Formula & Case & Method & Remark & Result \\
\hline
amorphous oxide with a metal composition of In:Ga:Zn = 1:3:6 & O atom (bonded to 1 In and 2 Ga at 1.82 to 2.13 Å), defect-free, quenched sample 4 & HSE06 on r2SCAN geometries & such values missed their lab check; a learned potential made the glass & ¹⁷O quadrupole coupling C_Q (eQV_zz/h) 5.01 MHz \\
amorphous Ga-Zn mixed oxide with a molar Ga-to-Zn ratio of 2:1 & O atom (bonded to 2 Ga and 1 Zn; 3.79 Å from the defect) at interstitial H (charge +1; as a hydroxyl; nearest metals Zn at 2.3 Å, Ga at 2.4 Å, Zn at 2.6 Å, Zn at 2.8 Å and Ga at 3.1 Å) & LAK on r2SCAN geometries & such values missed their lab check; a learned potential made the glass & ¹⁷O quadrupole coupling C_Q (eQV_zz/h) 3.79 MHz \\
InGaZnO$_4$ (amorphous) & O atom (bonded to 4 Zn; 3.64 Å from the defect) at interstitial H (charge +1; as a hydroxyl; nearest metals Zn at 2.3 Å, Zn at 2.5 Å, In at 2.5 Å, In at 2.6 Å and In at 2.8 Å) & LAK on r2SCAN geometries & such values missed their lab check; a learned potential made the glass & ¹⁷O quadrupole coupling C_Q (eQV_zz/h) -2.51 MHz \\
amorphous In-Ga-Zn oxide (In:Ga:Zn = 4:2:3) & O atom (bonded to 4 Zn; 3.41 Å from the defect) at an O vacancy (charge +2; the missing O was bonded to 1 In, 2 Ga and 1 Zn; nearest metals In at 2.2 Å, Ga at 2.2 Å, Ga at 2.4 Å, Zn at 3.1 Å and Ga at 3.2 Å) & r²SCAN & such values missed their lab check; a learned potential made the glass; the structure isn't a minimum in HSE06 & ¹⁷O quadrupole coupling C_Q (eQV_zz/h) -2.20 MHz; EFG asymmetry parameter η 0.71 \\